interstitial Li atom in sp²-bonded a-BN, q = +1, cell-to-cell mean; DD-PBE0 on r2SCAN geometries (remark: not checked against measurements; the glass is a bond-switching model); barrier to migrate 10 Å from its lowest site: 1.49 eV
diamond cubic Si, substitutional Ni atom, zero net charge; r2SCAN + T-matrix and Boltzmann transport (remark: this method missed its lab check; the change in the bonds probably reaches beyond the atoms calculated; rough, as its electronic state depends on the k-points; rough, as an atom is too loosely held to be harmonic); threshold defect concentration (lowering the lattice thermal conductivity at 300 K by 10%): 4.6e+17 cm⁻³; threshold defect concentration (lowering the lattice thermal conductivity at 300 K by 50%): 1.7e+19 cm⁻³
pristine (100) surface of TiN, reaction CF3C2H4SH → C3H4F3S* + H* (by C-H scission, with the H going to the surface's N), cell footprint 1.16 nm²; r2SCAN+rVV10; Bader charge of the reacting Ti atom at the transition state: 1.84 e; Bader charge of the reacting N atom at the transition state: -1.74 e; Bader charge of the reacting C atom at the transition state: -0.20 e; Bader charge of the reacting H atom at the transition state: 0.35 e
amorphous In-Ga-O with In:Ga = 3:1, O atom (bonded to 4 In; 3.21 Å from the defect) at interstitial H (charge +1; as a hydroxyl; nearest metals In at 2.8 Å, Ga at 2.9 Å, In at 2.9 Å, In at 3.1 Å and In at 3.1 Å); r2SCAN meta-GGA (remark: such values missed their lab check; a learned potential made the glass; includes a lasting rearrangement of the glass); quadrupole coupling C_Q of ¹⁷O: -2.29 MHz; field-gradient asymmetry η: 0.48
reaction between CH3COOH and SiF2(OSiH3)2 in aqueous solution giving SiF2(OSiH3)(OC(O)(CH3)) and SiH3(OH), in pure water, 1 M undissociated molecules, continuum solvation only; PBE0-D3(BJ)/SMD//B3LYP-D4 (remark: checked against only a few measurements); Gibbs energy of reaction at 25 °C: 42.8 kJ/mol
CuAu-ordered GaAlAs2 in P-4m2, Ru on Al's site, an ordered alloy; r2SCAN meta-GGA; Bader charge of the Ru atom (defect charge +1): 0.14 e; Bader charge of the Ru atom (defect charge 0): 0.12 e; Bader charge of the Ru atom (defect charge -2): 0.05 e
polar orthorhombic (Pca21) ZrO2 with Sc on 6.25% of the cation sites and compensating vacancies on 1.56% of the O sites, (001)-oriented film at -2% biaxial strain, single Zr30Sc2O63 special quasirandom structure; r2SCAN+rVV10; mean Bader charge of Sc: 2.11 e; mean Bader charge of Zr: 2.68 e; mean Bader charge of O: -1.34 e
cleavage of adsorbed SiHI2 into adsorbed SiI2 and one H adatom on the Si-terminated (021) face of TiSi2 in the C49 structure (lattice constants ordered a < c < b); RPBE//rev-vdW-DF2 (remark: the surface itself rearranges; a lower path, on which other bonds change too, may exist); activation barrier from the adsorbed reactant: 0.09 eV
reaction Co(acac)* → Co(CH3C(O)CHC(CH2)O)* + H* on Co(0001), acac: acetylacetonate; RPBE//rev-vdW-DF2 (remark: this method puts whole depositions too far uphill); reaction energy (each species adsorbed separately): -0.11 eV
gaseous Cr(acac)3, name: tris(acetylacetonato)chromium; ωB97M-V//ωB97X-D3(BJ) (remark: spin-contaminated); C 2p share of the orbital emptied by vertical ionization: 48 %; O 2p share of the orbital emptied by vertical ionization: 39 %; Cr 3d share of the orbital emptied by vertical ionization: 9 %; root-mean-square radius of the orbital emptied by vertical ionization: 1.9 Å
pseudomorphic Co on graphene; DFT (PBEsol) (remark: the same calculation in r2SCAN+rVV10 missed its lab check on wetting); energy per atom to add monolayer 1 from the unstrained bulk metal (negative if it wets): 1.74 eV; energy per atom to add monolayer 2 from the unstrained bulk metal: -0.29 eV; energy per atom to add monolayer 3 from the unstrained bulk metal: 0.05 eV; change in surface energy from the first monolayer, against the bulk metal: 5.32 J/m²; binding energy per atom of the first monolayer against free atoms (positive if bound): 4.08 eV
clean Ru(0001) surface, reaction nPrCOOH → C4H7O2* + H* (by C-H scission; nPrCOOH = butanoic acid), cell footprint 1.01 nm²; optB88-vdW//r2SCAN+rVV10 (remark: not checked against measurements); reaction energy (from the separated reactants to the adsorbed products, with the surface annealed): -1.34 eV